At the HSE06 on r2SCAN geometries level, an O atom (bonded to 1 In and 3 Zn; 3.92 Å from the defect) at interstitial H (charge -1; as H on metal; nearest metals Zn at 1.6 Å, In at 2.1 Å, Zn at 2.1 Å, Ga at 3.0 Å and In at 3.2 Å) in a-InGaZnO4 (low density, 4.75 g/cc) (remark: such values missed their lab check; a learned potential made the glass; usually not the lowest form at this charge) shows a ¹⁷O C_Q of 2.40 MHz.